| crystal | case | functional | entropy relative to the separated reactants at 298 K and 1 bar [J/(mol K)] | d(V–C) of the additional bond between the reactants [angstrom] | order of the additional vanadium-carbon bond between the two reacting species from Mayer analysis | d(V–H) of the additional bond between the reactants [angstrom] | order of the additional vanadium-hydrogen bond between the two reacting species from Mayer analysis | d(Cl–Al) of the additional bond between the reactants [angstrom] |
|---|---|---|---|---|---|---|---|---|
| V(C₂H₅)Cl₃···Al(C₂H₅)₂Cl product complex formed by gas-phase ligand exchange between VCl₄ and Al(C₂H₅)₃ | S = 1/2 | ωB97X-D3(BJ) | -191.8 | 2.42 | 0.26 | 2.05 | 0.18 | 2.29 |